DFT results

## MgGeN2 [R3m]
PET-OMAD-S (machine-learned potential) results
elastic modulus C44: 51.34 GPa

## Al3PAs2 [P3m1], on the lattice of Ga3PAs2
PET-OMAD-S (machine-learned potential) results
elastic modulus C44: 32.80 GPa
Hill-averaged Poisson ratio: 0.288
longitudinal wave velocity of the polycrystalline aggregate: 6.161 km/s
polycrystalline shear wave velocity: 3.361 km/s
Debye temperature ΘD from the average sound velocity: 399.5 K